Calculated properties

Compound; Space group; Case; Method; Calculated minimum direct energy gap [eV]
Hg4MgSeTe4; R3m; -; PBEsol0; 0.580
monoclinic silver carbonate; -; -0.8% uniaxial strain along [010]; HSE06@PBE; 2.615
KNaO₆Ta₂; P4/mmm, tetragonal; +2.4% biaxial strain in the (110) plane, other dimensions held; rSCAN; 2.591
H₂KLiTe₂; Pm, monoclinic; +1.6% uniaxial strain along [001], other dimensions held; PW91; 2.314